DFT results

LiNa2Cs2Br5 [C2/m, No. 12] by HSE06 (remark: doubtful: the cell and its end members may not have kept one structure) => energy of mixing ΔE_mix (reference states: Cs2Li3Br5 and Cs2Na3Br5, both in space group C2/m) 35.92 meV per atom